Computed values

Within r2SCAN ΔSCF on r2SCAN+rVV10 geometries, a surface Mo atom (bonded to 10 Mo, and to 2 C of the adsorbate; level with the adsorbate-free surface's top heavy atom; one of 3 alike) beside intact adsorbed Ru(acac)3 on clean Mo(110) surface (surface coverage 0.65 nm⁻²) (remark: its lab check passed, but had no case like this; partly dissociated, with a bond stretched by over 18%; at best metastable, as a reacted form is lower) is found to have a Mo 3d5/2 BE (vs. E$_{F}$, one-point calibration to experiment) of 227.66 eV, a Mo 3d5/2 chemical shift referenced to the substrate's own Mo 3d5/2 line of -0.24 eV, a ΔBE_initial(Mo 3d5/2) vs. substrate peak of -0.16 eV and a final-state contribution to the Mo 3d5/2 core-level shift relative to the substrate peak of -0.08 eV.